Simulation summary

compound	case	functional	remark	result
amorphous In-Ga-Zn-O (In:Ga:Zn = 1:4:1)	Ga atom (bonded to 5 O; 3.78 Å from the defect) at an O vacancy (charge +2; the missing O was bonded to 1 In, 1 Ga and 1 Zn; nearest metals Zn at 2.2 Å, In at 2.4 Å, Ga at 2.7 Å, Ga at 3.2 Å and Ga at 3.8 Å)	r²SCAN	such values missed their lab check; a learned potential made the glass; the sign means little, as η is near 1	nuclear quadrupole coupling constant C_Q of ⁷¹Ga 10.9 MHz; quadrupolar asymmetry 0.94
amorphous gallium zinc oxide with an atomic Ga:Zn ratio of 5:1	Ga atom (bonded to 4 O; to 5 O without the defect; 3.66 Å from the defect) at an O vacancy (charge 0; the missing O was bonded to 3 Ga and 1 Zn; nearest metals Ga at 1.4 Å, Ga at 1.8 Å, Zn at 2.6 Å, Ga at 2.8 Å and Ga at 3.5 Å)	LAK on r2SCAN geometries	such values missed their lab check; a learned potential made the glass; includes a lasting rearrangement of the glass	nuclear quadrupole coupling constant C_Q of ⁷¹Ga -22.4 MHz
amorphous indium gallium oxide with an atomic In:Ga ratio of 1:5	Ga atom (bonded to 4 O; 3.89 Å from the defect) at an O vacancy (charge 0; the missing O was bonded to 1 In and 2 Ga; nearest metals Ga at 1.4 Å, In at 1.7 Å, Ga at 2.6 Å, Ga at 3.5 Å and Ga at 3.5 Å)	r²SCAN	such values missed their lab check; a learned potential made the glass; includes a lasting rearrangement of the glass; the sign means little, as η is near 1	nuclear quadrupole coupling constant C_Q of ⁷¹Ga 14.3 MHz; quadrupolar asymmetry 0.90
amorphous Ga2O3	Ga atom (bonded to 5 O; 3.73 Å from the defect) at interstitial H (charge +1; as a hydroxyl; nearest metals Ga at 2.4 Å, Ga at 2.5 Å, Ga at 2.7 Å, Ga at 3.0 Å and Ga at 3.5 Å)	r²SCAN	such values missed their lab check; a learned potential made the glass; includes a lasting rearrangement of the glass	nuclear quadrupole coupling constant C_Q of ⁷¹Ga -25.7 MHz; quadrupolar asymmetry 0.51